First-principles data

| compound | space group | system | method | (+/−) defect level above the top of the valence band [eV] | (+/−) defect level below the bottom of the conduction band [eV] | (−/2−) defect level above the top of the valence band [eV] | (−/2−) defect level below the bottom of the conduction band [eV] | (2−/3−) defect level above the top of the valence band [eV] | (2−/3−) defect level below the bottom of the conduction band [eV] |
|---|---|---|---|---|---|---|---|---|---|
| Al2BiSb | I-42d | point defect V(Bi) | DD-RSH-CAM | 0.55 | 0.80 | 0.77 | 0.58 | 0.82 | 0.52 |